Simulation summary

Ag3Cu3Pt in Cmcm | MACE-MPA-0 (machine-learned potential) | transverse speed of sound in a polycrystal: 1.760 km/s | elastic Debye temperature: 238.4 K
SrCaPtLi intermetallic in #8 | PET-OMat-S (machine-learned potential) | transverse speed of sound in a polycrystal: 1.679 km/s | elastic Debye temperature: 178.1 K
Ba2ThCu2Se5 in C2/m | DFT-PBEsol | transverse speed of sound in a polycrystal: 1.985 km/s | elastic Debye temperature: 223.3 K
ordered Ga0.25Al0.75As0.5Sb0.5 in #8 | DFT-HSE06 | transverse speed of sound in a polycrystal: 2.966 km/s | elastic Debye temperature: 331.0 K
PbSnIn2Au8Sb4 in #65 | PET-OMat-S (machine-learned potential) | transverse speed of sound in a polycrystal: 0.853 km/s | elastic Debye temperature: 99.85 K
ordered AlSb0.25P0.75 in #215 | DFT-HSE06 | transverse speed of sound in a polycrystal: 3.901 km/s | elastic Debye temperature: 457.6 K
ordered In0.8Al0.2P0.2Sb0.8 in #44 | DFT-PBEsol | transverse speed of sound in a polycrystal: 2.109 km/s | elastic Debye temperature: 222.2 K
Hf5Nb4C6 in P1 | PET-OMAD-S (machine-learned potential) | transverse speed of sound in a polycrystal: 2.978 km/s | elastic Debye temperature: 412.6 K